DFT results

Ti-doped polar orthorhombic Hf0.5Zr0.5O2 (Pca2₁) with Ti on 12.5% of cation sites, (001) film at 0% biaxial strain, one quasi-random Hf14Zr14Ti4O64 cell, uniform polarization reversal with oxygen crossing the cation planes, through Pbcm / r²SCAN (remark: not checked against measurements) / polarisation switching barrier: 138.6 meV per formula unit / energy difference between the reversed and initial states at fixed dopant positions: 1.7 meV per formula unit / switched charge density along c divided by two (P_s): 73.9 μC/cm2
amorphous Ga-Zn oxide (Ga:Zn = 5:1), O atom (bonded to 3 Ga; 2.66 Å from the defect) at an O vacancy holding two H (charge 0; as two H on metals; the missing O was bonded to 2 Ga and 1 Zn; nearest metals Ga at 1.7 Å, Ga at 1.9 Å, Zn at 2.0 Å, Ga at 3.0 Å and Ga at 3.2 Å) / r²SCAN (remark: not checked against measurements; a learned potential made the glass; with the core hole its sign may differ) / O 1s binding energy shift without final-state effects, relative to the O average in the defect-free film: 0.41 eV / defect-induced initial-state shift in the O 1s binding energy of the same atom: -0.28 eV
vapor-phase ligand metathesis of MoOF4 with SiH2I2 giving MoOF3I and SiH2FI / r²SCAN-D4//ωB97X-D3(BJ) (remark: not checked against measurements; part of the path wasn't followed, so the barrier may be higher) / enthalpy barrier at 298 K for the singlet channel relative to the free reactants: 46.6 kJ/mol
clean wurtzite ZnO(10-10), Br atom (bonded to 2 Zn of the surface) of reacted HBr (split into Br (on Zn) and H (on O)), coverage 0.75 per nm² / PBEsol ΔSCF on r²SCAN+rVV10 geometries (remark: its lab check passed, but had no case like this; other products may be lower) / BE(Br 3d5/2) relative to E_vac of the surface prior to adsorption (single-line experimental calibration): 74.19 eV
hexagonal La2O3, N substituting for O neighboring N substituting for O, charge +2, spin 1, on the O site with 6 La at a mean 2.73 Å and the O site with 4 La at a mean 2.39 Å, about Cs symmetry, nucleus: La with 5 O at 2.28 to 2.66 Å and 2 N at 2.47 to 3.04 Å, 3.04 Å from the atom with the most spin, mean of 2 alike / DD-PBE0 on HSE06 geometries / N↑ − N↓ in the atom's Voronoi cell: 0.048 electrons
protolysis reaction Zn(C2H5)2(g) + (CH3)3CNH2(g) → Zn((CH3)3CNH)(C2H5)(g) + C2H6(g) / r²SCAN-D4//ωB97X-D3(BJ) (remark: the same calculation in ωB97M-V missed its lab check on activation energies) / enthalpy of activation at 298 K (singlet pathway, from separated reactants): 72.9 kJ/mol
ZrN (space group Fm-3m), cleavage on the (111) plane, cut between atomic planes 1.32 Å apart, with N outermost on one side and Zr on the other / r²SCAN (remark: r2SCAN probably overstates the clean faces' magnetism) / decohesion energy without relaxation at a separation of 0.15 Å beyond the equilibrium interplanar spacing: 0.181 J m-2 / decohesion energy without relaxation at a separation of 0.3 Å beyond the equilibrium interplanar spacing: 0.650 J m-2 / decohesion energy without relaxation at a separation of 0.45 Å beyond the equilibrium interplanar spacing: 1.307 J m-2 / decohesion energy without relaxation at a separation of 0.6 Å beyond the equilibrium interplanar spacing: 2.071 J m-2 / decohesion energy without relaxation at a separation of 0.75 Å beyond the equilibrium interplanar spacing: 2.881 J m-2 / decohesion energy without relaxation at a separation of 0.8 Å beyond the equilibrium interplanar spacing: 3.154 J m-2
initially bare monoclinic WO3(001), after adsorbing 5.5 HBr per nm², reaction HBr(g) → HBr(surface, split or whole), 1.08 nm² cell / r²SCAN+rVV10 (remark: not checked against measurements) / mean reaction energy between zero coverage and this coverage: -0.90 eV / coverage-averaged reaction energy, 3.7 nm⁻² → this coverage: -0.71 eV
low-cristobalite SiO2(101) (single-silanol coverage: 4.9 nm⁻²), band of the Si-O stretch of OH bonded to Si (mixed with the motion of the slab's own bonds; bend of OH bonded to Si; the higher in wavenumber of 2 such; 2 modes per cell) at the reacting site after the step O-H* + SiMe3(NEt2) → O-SiMe2(NEt2)* + CH4, 1.6 nm² cell / r²SCAN+rVV10 (remark: not checked against measurements; the product may have lower forms) / infrared intensity I_⊥ (per cell, field perpendicular to the surface plane): 94 km/mol
In-Ga-Zn oxide (amorphous, 5:1:6 metal atomic ratio), O vacancy with one H 4.0 Å away (charge 0; as H on metal; the missing O was bonded to 4 Zn; the metals nearest to the vacant site are Zn at 1.7 Å, Zn at 1.9 Å, Zn at 2.0 Å, In at 2.5 Å and Zn at 3.2 Å) / r²SCAN (remark: not checked against measurements; a learned potential made the glass; it may ionize in a larger cell; this form is never the stable one in HSE06) / square root of the second central moment of the full EPR spectrum due to In, Ga and H hyperfine interactions: 24.2 mT / standard deviation of the complete electron paramagnetic resonance line shape from hyperfine coupling to all indium, gallium and hydrogen nuclei but the single largest contributor: 18.8 mT / spin participation ratio (as a fraction of a cell of about 160 atoms): 0.089
bromine-modified monoclinic HfO2(-111) (formerly bare, O substituted by 2 Br, 3.1 per nm²), recoil ejection of Hf from the surface, kick along the outward normal to the Hf atom, which has 5 Hf-O and 2 Hf-Br bonds to the surface and lies 2.43 Å below the highest atom, 1.31 nm² cell at 0 K, one trajectory after a recoil of 18.24 eV, the departing fragment being the kicked atoms with any ligands that hung on them, less any that have broken away / r²SCAN molecular dynamics (remark: may be off, as the trajectory didn't conserve energy well) / out-of-plane kinetic energy of the departing fragment at 172.72 fs: 0.39 eV / out-of-plane kinetic energy of the departing fragment at 271.72 fs: 0.72 eV / out-of-plane kinetic energy of the departing fragment at 316.24 fs: 1.39 eV / out-of-plane kinetic energy of the departing fragment at 365.6 fs: 0.82 eV
amorphous InGaZnO4 with 6.9 OH per nm², band of the bend of OH bonded to Ga and In (mixed with the bend of OH bonded to two Zn; the 4th highest in wavenumber of 4 such; 2 modes per cell) at the reacting site before the step O-SiH2(NEt2)* + H2O → O-SiH2(OH)* + HNEt2 (earlier: SiH2(NEt2)2 binds at O-H and loses NEt2 as HNEt2), 1.2 nm² cell / r²SCAN+rVV10 (remark: not checked against measurements; one small patch, and a learned potential made the glass) / infrared intensity I_⊥ (per cell, field perpendicular to the surface plane): 25 km/mol
Ru(Me-amd)2(CO)2 adsorbed on Al-terminated RuAl(100) precovered with 13.6 H per nm², 1.61 nm² cell, Me-amd: N,N'-dimethylacetamidinate / r²SCAN+rVV10//rev-vdW-DF2 (remark: the same calculation in rev-vdW-DF2 missed its lab check on clean surfaces) / adsorption energy, with more negative values meaning stronger binding: -3.74 eV / adsorption energy difference from the bare surface (positive if weaker): -1.50 eV
bare SrO-terminated tetragonal SrTiO3(001) after adsorption of 7.4 HF per nm², removal of one surface atom as H2O(g), 1.21 nm² cell / RPBE//r²SCAN+rVV10 (remark: not checked against measurements; a rebuilt layer, which a real surface needn't reach; an upper bound) / E_rem, lowest value among the sites found, any ligands sourced from the surface: 0.45 eV
an O vacancy with added H near the interface of orthorhombic Hf0.5Zr0.5O2(100) on amorphous SiO2, 1.8 Å into the orthorhombic Hf0.5Zr0.5O2 from interface 1 / HSE06 (remark: one site in one model; this method missed its lab check) / isotropic Zr-91 hyperfine coupling constant of the atom with the largest spin density, charge state 0: 41.0 MHz
vapor-phase ligand metathesis of MoO2F2 with SiCl4 giving MoO2ClF and SiCl3F / r²SCAN-D4//ωB97X-D3(BJ) (remark: not checked against measurements) / molar reaction enthalpy Δ_rH at T = 298 K: -51.9 kJ/mol
reactant complex of the gas-phase protolysis Al(CH3CH(CH3)O)(CH3)(NH2) + NH3 → Al(CH3CH(CH3)O)(NH2)2 + CH4, singlet / ωB97X-D3(BJ) / S − S(separated reactants) at 298 K and 1 bar: -131.9 J/(mol K) / net Hirshfeld charge on the first reactant moiety: -0.31 e
In-Ga-Zn oxide (amorphous, 3:1:1 metal atomic ratio), O atom (bonded to 2 In, 1 Ga and 1 Zn; 2.62 Å from the defect) at an O vacancy (charge +2; the missing O was bonded to 2 In and 2 Zn; nearest metals Zn at 2.2 Å, In at 2.5 Å, Zn at 2.6 Å, In at 2.7 Å and Zn at 3.6 Å) / LAK on r²SCAN geometries (remark: such values missed their lab check; a learned potential made the glass) / ¹⁷O quadrupole coupling C_Q (eQV_zz/h): 3.69 MHz
single Nb atom adsorbed on monolayer 1T-SnS2 / HSE06+D3(BJ)//r²SCAN+rVV10 (remark: the same calculation in r2SCAN+rVV10 missed its lab check on metal adatoms) / adsorption energy relative to the free atom (negative = bound): -5.889 eV
gas-phase protolysis Mo((CH3)3CN)2Cl2 + HI → Mo((CH3)3CN)2ClI + HCl / transition-state theory with Eckart tunneling on PW6B95-D3(BJ)//ωB97X-D3(BJ) (remark: the same calculation in ωB97M-V missed its lab check on rates) / log10 of the high-pressure-limit rate constant (cm³ molecule⁻¹ s⁻¹) at 100 °C: -17.7 / log10 of the high-pressure-limit rate constant (cm³ molecule⁻¹ s⁻¹) at 200 °C: -16.8 / log10 of the high-pressure-limit rate constant (cm³ molecule⁻¹ s⁻¹) at 300 °C: -16.2 / log10 of the high-pressure-limit rate constant (cm³ molecule⁻¹ s⁻¹) at 400 °C: -15.7
diffusion of the Si vacancy along the coincidence interface of tetragonal MoSi2(110) with Ti-terminated TiN(111), matched at 4:9 surface cells, rotated by 0.1°, TiN strained by 0.9% and 0.6% / PBEsol (remark: the same calculation in r2SCAN missed its lab check; an idealized interface) / migration barrier in the easiest direction minus the bulk's, plus the segregation energy: 0.15 eV
PtAl2 (space group Fm-3m, no. 225), freestanding 0.42-nm-thick (110)-oriented thin film, 2 atomic layers / RPBE on rescaled r²SCAN geometries (remark: this method missed its lab check on elements' work functions) / work function: 4.34 eV
MgO (space group Fm-3m, no. 225), Ti substituting for Mg neighboring Al substituting for Mg, charge +1, spin 1, about C2v symmetry, nucleus: Al with 6 O at 1.95 to 1.97 Å, part of the defect, 3.0 Å from the atom with the most spin / r²SCAN on HSE06 geometries (remark: the isotropic part lacks core polarization) / isotropic component of the aluminum-27 hyperfine interaction: 13.3 MHz / ²⁷Al anisotropic hyperfine constant b (A∥ = a + 2b): 0.62 MHz
F/AlN(0001) at θ = 0.75 F per surface Al, surface F atom (bonded to Al; 0.1 Å below the adsorbate-free surface's top heavy atom; one of 4 alike) beside intact adsorbed TiCl4, coverage 1.00 per nm² / r²SCAN+rVV10 (remark: the slab has an unscreened polarization field; a bond of the surface opens) / internuclear distance of the fluorine-aluminum bond: 1.65 angstrom